DFT (r2SCAN) gives Ti5V2Re [No. 139] a magnetic moment of 0.0 μ_B/atom.
DFT (r2SCAN) gives V(OH)2 [P-3m1] a site magnetic moment (max.) of 2.23 Bohr magnetons, a magnetic polarization J of 0.00 T and an energy gain of the FM state over the most stable alternative spin configuration of -69 meV per magnetic atom.